First-principles data

* orthorhombic Os1 P1 Sb1 [Pmn2_1]: rSCAN computed E_gap 0.5 eV
* rhombohedral ordered Ga0.2Al0.8P0.2As0.8 [R3m], sheared by +2.25% between the [1-100] and [11-20] axes: SCAN+rVV10 computed E_gap 1.4 eV
* monoclinic F1 Sc1 Se1 [C2/m]: HSE06+D3(BJ) computed E_gap 2.6 eV
* Ti5WMn4 [P4/mmm], at 16 GPa: HSE computed E_gap 0.0 eV
* orthorhombic Ti1 V2 W1 [Immm], -2% biaxial strain parallel to (100): vdW-DF3-opt2 computed E_gap 0.0 eV
* PdNiInSb [P4mm]: M06-SX computed E_gap 0.0 eV
* hexagonal Al1 Ga1 Mg4 O7 [P6_3/mmc]: ωB97X computed E_gap 9.9 eV
* tetragonal Ba1 Cu2 O2 [I4_1/amd], uniaxial strain ∥ [001]: +3%: HSE computed E_gap 3.0 eV